Computed values

## hexagonal LuBi [#187]
Boltzmann transport at a constant relaxation time (r2SCAN's bands fitted to HSE06's, with spin-orbit coupling) results
complexity factor N_v*K* at a hole doping level of 10²⁰ cm⁻³ and T = 600 K: 11.0